compound; system; theory; remark; result
amorphous SiO₂ terminated with free OH groups at 1.4 per nm²; "etch step (*O)2SiF2 + HF(g) + H2O(g) → (*O)SiF3 + *OH + H2O(g) (HF breaking the Si-O back bond, with H2O as the proton's relay; once the site has reacted with 1 HF), at the Si atom initially bonded to two F (1.58, 1.58 Å) and two O (1.59, 1.60 Å), 1.60 Å bond cleaved, 1.45 nm² surface cell"; HSE06-D3(BJ)//r2SCAN+rVV10; "not checked against measurements; one patch of a glass that a learned potential made; one site of one small amorphous model; the surface is metastable, as it has a lower form"; "total adsorption energy of the two co-adsorbed reactants (negative for exothermic adsorption) -1.13 eV; E(separated products) − E(separated reactants) -0.33 eV; ΔE_r for the most favorable site identified (isolated reactants → isolated products) -0.55 eV; reaction energy from separated reactants to adsorbed products -1.44 eV"
monoclinic HfO₂; S_{O}–Ti_{Hf}, q = -2, S = 1, 3-coordinate O site, mean O–Hf distance 2.08 Å, near-C1 symmetry; r2SCAN on HSE06 geometries; -; "integrated spin density summed over all Hf sites 0.21 electrons; integrated spin density summed over all O sites 0.29 electrons; integrated spin density summed over all S sites 0.03 electrons; integrated spin density summed over all Ti sites 1.48 electrons"
outward diffusion of N at the Si-terminated PtSi(011) surface; axes b < a < c, 1.3 N atoms/nm², from its most stable site 2.37 to 4.73 Å deep to that up to 2.37 Å deep; r2SCAN+rVV10 on rescaled rev-vdW-DF2 geometries; not checked against measurements; overall activation energy (no ZPE) 1.01 eV
hydrogen-terminated silicon (110) surface (one H per topmost atom) after uptake of 4.8 HCl per square nanometer; recoil ejection of Cl from the surface, outward normal impulse on an outermost chlorine atom bound to 1 surface silicon atom, 1.25 nm² simulation cell at 0 K; PBEsol on r2SCAN geometries; the same calculation in r2SCAN missed its lab check on differences between elements' cohesive energies; single-point removal energy of neutral Cl with no geometry optimization 4.76 eV